Task: estimate the r2SCAN result for monoclinic SrPdAl2 (P21/m, monoclinic).
Answer: crystallographic density Dx 4.570 g/cm^3, mean NN distance 2.684 Å, cell length a 4.255 Å, b-axis length 7.387 Å, cell parameter along the c axis 6.115 Å and cell angle beta (conventional cell) 110.3 deg

Q: What does optB86b-vdW give for orthorhombic Fe2Au5Si (Pbam, orthorhombic) (remark: not the ground state)?
A: The density of states within about 0.4 eV of the Fermi energy is 0.873 states/eV per atom, the degree of spin polarisation around EF is -64.44 % and the largest local spin magnetic moment μ_spin is 2.911 Bohr magnetons.

Task: estimate the r2SCAN result for cubic Tl2SbBi (F-43m, cubic).
Answer: ΔEf 0.13 eV atom⁻¹

Task: estimate the optPBE-vdW result for orthorhombic Ag3Cu3Pt (Cmcm, orthorhombic) (+0.5% (100) biaxial strain).
Answer: average volume per atom 15.3 Å^3/atom

Task: estimate the OFR2 result for triclinic C48H20I4 (P-1, triclinic) (remark: doubtful).
Answer: hole conductivity effective mass (directional harmonic mean) 4.582 mₑ

Q: What does rev-vdW-DF2 give for CdI2-type SiS2 (P-3m1) (+6.75% shear strain between [0001] and [1-100])?
A: The E(ε) − E(0) is 2.307 meV atom⁻¹ and the shear stress τ is 0.505 GPa.

Q: What does PET-OMAD-S+D3(BJ) (machine-learned potential) give for monoclinic Ga2SeS (P21/m, monoclinic)?
A: The average volume per atom is 21.7 Å^3/atom.

Q: What does r2SCAN give for monoclinic Cd5ZnS3Te3 (Cm, monoclinic)?
A: The ΔEf is -0.66 eV atom⁻¹.

Task: estimate the PBEsol result for tetragonal Co2Ag (I4/mcm, tetragonal).
Answer: computed band gap Eg 0.00 eV

Task: estimate the RS-DDH result for brookite (TiO2) (+1.8% shear deformation between [001] and [100]).
Answer: computed direct band gap 3.688 eV
Measurements on unstrained TiO2 (brookite, Pbca) find a band gap of 3.0 eV.

Q: What does r2SCAN give for tetragonal IrAg2Ni (I4/mmm, tetragonal)?
A: The ΔEf is 0.48 eV atom⁻¹.

Q: What does r2SCAN give for Cs2KGaF6 (Fm-3m)?
A: The crystallographic density Dx is 4.484 g/cm^3, the mean NN distance is 2.235 Å and the ⟨d⟩ from the Ga site to its 6 NNs is 1.913 Å.

Q: What does r2SCAN give for tetragonal Ti4AuIn3 (P4/mmm, tetragonal)?
A: The ΔEf is -0.29 eV atom⁻¹.

Q: What does PBEsol give for tetragonal UPd2Si2 (I4/mmm, tetragonal) (+3.6% (001) biaxial strain)?
A: The cell length a is 4.144 Å, the cell parameter along the c axis is 9.857 Å, the crystallographic density Dx is 9.950 g/cm^3, the mean NN distance is 2.530 Å, the shortest Si–neighbor distance in the first coordination shell is 2.297 Å and the largest Si–ligand distance in the first coordination shell is 2.454 Å.
In the lab, unstrained UPd2Si2 (ThCr2Si2 type, I4/mmm) shows a = 4.097, c = 10.046 Å.

Task: estimate the OFR2 result for cubic Fe3CoN4 (P-43m, cubic) (+0.5% (001) biaxial strain).
Answer: average volume per atom 9.3 Å^3/atom

Task: estimate the DD-RSH-CAM result for trigonal InGa3P4 (P3m1, trigonal).
Answer: computed direct band gap 1.695 eV